Computed values

| formula | symmetry | case | functional | calculated largest E_g near the Fermi energy [eV] | calculated HOMO-LUMO energy gap ΔE_HL [eV] |
|---|---|---|---|---|---|
| Ga3AlSeTe5 | Cm, monoclinic | - | r²SCAN+D4 | 0.847 | 0.847 |
| K2Na2SSe | P4mm, tetragonal | - | PBEsol+D3(BJ) | 2.144 | 2.144 |
| FrCuO | Cmcm, orthorhombic | fluorine dopant on an oxygen site (F_{O}), doped with 25% fluorine | DFT-r2SCAN | 0.833 | 0.000 |
| TlCu2TaS4 | Pm, monoclinic | zirconium dopant on a tantalum site (Zr_{Ta}), 1 of 4 replaced | DFT-r2SCAN | 1.893 | 0.000 |
| ordered CaSe0.5Te0.5 | P4/mmm, tetragonal | - | DFT-HSE06 | 2.607 | 2.607 |
| Al5P3As2 | C2 | neutral P vacancy (site 1 of 2), 30-atom cell | GW (G0W0 from r²SCAN) | 0.894 | 0.648 |
| Ge5Si | R32, rhombohedral | neutral silicon self-interstitial (Si_{i}), cell size N_atoms = 48 | DFT-HSE06 | 0.336 | 0.000 |
| In7AlP4As4 | Cmm2, orthorhombic | - | DFT-HSE06 | 1.114 | 1.114 |